First-principles data

wurtzite GaN [P63mc], Ca on Ga's site next to interstitial H, charge 0, Cs symmetry by RPBE at r2SCAN's lattice => length of the defect's H-N bond 1.025 angstrom, H···N distance from the defect H atom to the nearest acceptor it points toward 2.169 angstrom